Computed values

Compound & Space group & Case & Functional & Ionization potential [eV] \\
\hline
tetragonal Ga2 Mg1 N4 Sn1(110) surface & I-42m, No. 121 & MgSnN2-terminated, with Ga2N2 beneath, from the bulk band edges & r2SCAN meta-GGA & 5.16 \\
2H-CuFeO2(11-20) surface & - & CuFeO2-terminated, with CuFeO2 beneath, from the bulk band edges & HSE06 hybrid DFT & 5.30 \\
monoclinic Cl5 N1 Si2(011) surface & P21/c, No. 14 & Cl-terminated, with Cl, Cl, Cl and Si2Cl beneath, from the bulk band edges & HSE06 hybrid DFT & 8.45 \\
monoclinic Ca1 La2 Mo1 O6(10-1) surface & P21/c, No. 14 & O-terminated, with O and O beneath, from the bulk band edges & r2SCAN+U & 3.90 \\